pyrochlore Gd₂Ti₂O₇; DFT-r2SCAN; volume: 12.0 Å³/atom
LaSeBr (space group R3̄m); r2SCAN+rVV10; formation energy: -2.27 eV/atom